First-principles data

| compound | space group | functional | plasma energy [eV] | root-mean-square Fermi velocity [×10⁵ m/s] | bulk resistivity × electron mean free path [×10⁻¹⁶ Ω m²] | min. plasma freq. [eV] | largest principal value of ωp [eV] | resistivity × MFP along the best axis [×10⁻¹⁶ Ω m²] |
|---|---|---|---|---|---|---|---|---|
| In8Au3Sr3 | C2/m | r2SCAN meta-GGA | 3.64 | 6.37 | 24.7 | 3.14 | 4.41 | 17.4 |